Computed values

formula	symmetry	theory	net magnetic moment μ [μB/atom]
RbHgAlSe3	P21/c	DFT-r2SCAN	0.00